{"compound": "In5GaP6", "space_group": "No. 115", "method": "DFT-r2SCAN", "mh* (harmonic average over directions) [m₀]": 0.184}